DFT results

crystal, theory, remark, N_↑ − N_↓ (q = +1) [Bohr magnetons], "separation between the Nb atom and its closest neighbour, S, for q = +1 [Å]", "Bader partial charge on the Nb atom, cell charge +1 [e]", N_↑ − N_↓ (q = 0) [Bohr magnetons], "separation between the Nb atom and its closest neighbour, S, for q = 0 [Å]", "Bader partial charge on the Nb atom, cell charge 0 [e]"
Nb-on-W substitutional defect in suspended monolayer 2H-WS₂ subjected to 2% equibiaxial tension, hybrid DFT (HSE06), "such sites, shapes and spins missed their lab check", 0.0, 2.46, 1.73, 1, 2.46, 1.72